Calculated properties

GaN (P6$_3$mc, hexagonal), wurtzite phase, under negative hydrostatic pressure by DFT-r2SCAN (remark: not checked against measurements; the crystal gives way abruptly) → theoretical isotropic tensile strength σ$_{th}$ (first peak in true stress) 31.0 GPa, nominal mean linear strain at the stress peak 12.5 %
gaseous PtBr4⁻, doublet, anion of: platinum tetrabromide by ωB97X-D3(BJ) → zero-point energy E$_{ZP}$ 0.088 eV, lowest harmonic vibrational frequency 13 1/cm, highest harmonic frequency ω$_{max}$ 278 1/cm
Be/O co-substituted wurtzite Al$_{0.67}$Sc$_{0.33}$N (8.33% of cation sites Be, 8.33% of anion sites O), fully relaxed, single Al$_{28}$Sc$_{16}$Be$_4$N$_{44}$O$_4$ SQS by r2SCAN+rVV10 (remark: this method missed its lab check) → ε$_∞$,⊥ 4.83, high-frequency dielectric constant parallel to the c axis 5.12
clean Cu(111) compared with amorphous HfO$_2$ with an OH density of 6.7 nm⁻², initial uptake of (cyclopentadienyl)tris(dimethylamido)hafnium after the inhibitor 3-hexyne (100 Pa; a full layer wherever it stays), precursor gas at 10 Pa by transition-state theory on r2SCAN+rVV10 (no better than guessing on published processes) (remark: this method missed its lab check on sticking probabilities; first steps on ideal surfaces, not a film's selectivity; one patch of a glass that a learned potential made; this approach missed its lab check on selectivity; uptake on Cu(111) is rough) → log10 of the Cu(111)/HfO$_2$ uptake rate ratio at 250 °C -14.2, log10 of the Cu(111)/HfO$_2$ uptake rate ratio at 350 °C -12.9